Simulation summary

| Compound | Space group | Case | Method | Frequency of the lowest Γ-point optical mode (negative values denote imaginary frequencies) [1/cm] | Mean electronic dielectric constant ε∞ | Static refractive index n(0) averaged over directions |
|---|---|---|---|---|---|---|
| MgZnSe2 | P3m1 | +2.25% uniaxial strain along [11-20], other dimensions held | PBE | 54.71 | 5.912 | 2.431 |